Calculated properties

the reaction AlH₂(acac)* → AlH(acac)* + H* on Co(0001) (acac: acetylacetonate) was studied in r2SCAN+rVV10//rev-vdW-DF2 (remark: the same calculation in rev-vdW-DF2 missed its lab check), where its activation barrier from the adsorbed reactant equals 0.02 eV and its energy of the transition state relative to the gas-phase reactant equals -1.99 eV.

A Cl atom (in Cl3Hf; bonded to Hf; one of 2 alike) of reacted HfCl4 (split into Cl3Hf (on F and Ga) and Cl (on Ga)) on fluorinated β-Ga₂O₃(010) surface carrying 2.9 terminal plus 8.7 bridging F per nm² (areal coverage of 0.73 per square nanometer) was studied in HSE06 ΔSCF on r2SCAN+rVV10 geometries (remark: not checked against measurements; the surface is metastable, as it has a lower form; other products may be lower), where its core-level Cl 2p3/2 binding-energy shift (relative to Cl bonded to Hf in gaseous HfCl4) equals -1.01 eV.

Within BEEF-vdW on rescaled rev-vdW-DF2 geometries, outward diffusion of S at the Si-terminated ZrSi2(021) surface (axes c < a < b, 1.6 S atoms/nm², from its most stable site up to 2.58 Å deep to that on the surface) (remark: not checked against measurements; metastable, as a structure with a displaced host atom lies over 1 eV lower) is found to have an overall barrier (without zero-point energy) of 0.24 eV.

The La-H pair (La_Hf–Hᵢ) in HfZrO₄ [No. 7] (polar orthorhombic phase, Hf and Zr in alternate (001) planes, charge +1, spin 1/2, about C1 symmetry, nucleus: Zr with 7 O at 2.02 to 2.30 Å, 4.01 Å from the atom with the most spin) was studied in r2SCAN on HSE06 geometries (remark: a lower, rearranged state exists; the isotropic part is numerically unsure by about 3 MHz; the isotropic part lacks core polarization; in a test radical the isotropic part was over 25% off the all-electron value), where its isotropic ⁹¹Zr hyperfine coupling a equals -12.3 MHz.

In incorporated on the Ga sublattice (In_Ga) in Ga₃AlP₄ [No. 215] (ordered alloy, chemical potentials referenced to the elemental phases) was studied in r2SCAN with HSE06 band edges (remark: not checked against measurements), where its formation energy with Fermi level in mid gap equals 0.48 eV and its most stable charge with Fermi level in mid gap equals 0.00 e.

wz-GaN:Zn,Hf with 16.7% Zn and 16.7% Hf as percentages of all cation sites ((0001) film, -2% biaxial strain, one Ga₃₂Zn₈Hf₈N₄₈ SQS, lowest-barrier unconstrained switching path found, 48 f.u.) was studied in r²SCAN (remark: not checked against measurements), where its switching barrier equals 98.7 meV per formula unit.

Within rev-vdW-DF2, an ordered monolayer of the thiol C11H22S (R-SH → RS* + ½ H2, R = undec-10-enyl) on bare Ta(110) surface (3.72 molecules/nm², 2 per cell) (remark: not checked against measurements) is found to have a reaction energy per molecule (from the uncoated surface and the gas, negative if favourable) of -3.63 eV, a reaction energy per area (from the uncoated surface and the gas, negative if favourable) of -13.5 eV/nm² and a work function of the uncoated surface of 5.02 eV.

Within HSE06, La incorporated on the Hf sublattice (La_Hf) in ferroelectric orthorhombic HfO₂ (charge +1, spin 1, about C1 symmetry, nucleus: O with 1 O at 2.08 Å, 2 Hf at 2.10 to 2.11 Å and 1 La at 2.31 Å, 5.23 Å from the atom with the most spin) (remark: a lower, rearranged state exists; the defect's images may have set the spin's place; the electron may be partly the host's own) is found to have a net p spin on the atom (in its PAW sphere) of 0.465 electrons.

the reaction Ir(EtCp)(cod)* → Ir(cyclo[C(CHCH3)CHCHCHCH])(cod)* + H* on Ir(211) (cod: 1,5-cyclooctadiene) was studied in optB88-vdW//rev-vdW-DF2 (remark: the same calculation in rev-vdW-DF2 missed its lab check; an adsorbate's ring lies on the surface, and has nearly left its metal), where its activation barrier from the adsorbed reactant equals 0.81 eV.

the conversion of [Sb(OH)₆]⁻ by C₃H₄O₄ into [Sb(C₃H₂O₄)(OH)₄]⁻ plus 2 H₂O in aqueous solution (ligand, in any protonation state: malonate) was studied in ωB97M-V/SMD//B3LYP-D4 with 12 explicit outer waters (remark: not checked against measurements, and ωB97M-V/SMD's mean absolute error on binding constants is 2.5 log units), where its log10 of the equilibrium constant at 25 °C equals 5.4 and its standard Gibbs energy of reaction at 25 °C equals -30.8 kJ/mol.

An ordered monolayer of the thiol C11H24OS (R-SH → RS* + H*, R = 11-hydroxyundecyl, H* on a surface anion) on unmodified GaN (10-10) surface (3.04 molecules/nm², 1 per cell) was studied in rev-vdW-DF2, where its number of gauche bonds in the tails equals 0 per cell, its mean number of bonds to the surface equals 1 per molecule and its bond length from the molecule's S to the surface's Ga equals 2.25 Å.

Within collision-limit rate theory on PW6B95-D3(BJ)//ωB97X-D3(BJ), the metathesis reaction ScHCl₂ + AlH₃ → ScH₂Cl + AlH₂Cl in the gas phase (remark: not checked against measurements; no saddle was found, and the real rate may be far lower; the pair may be trapped as a complex) is found to have a log10 of an upper bound on the rate constant in cm³ molecule⁻¹ s⁻¹ (100 °C, high-pressure limit) of -18.1, a log10 of an upper bound on the rate constant in cm³ molecule⁻¹ s⁻¹ (200 °C, high-pressure limit) of -16.0, a log10 of an upper bound on the rate constant in cm³ molecule⁻¹ s⁻¹ (300 °C, high-pressure limit) of -14.7 and a log10 of an upper bound on the rate constant in cm³ molecule⁻¹ s⁻¹ (400 °C, high-pressure limit) of -13.7.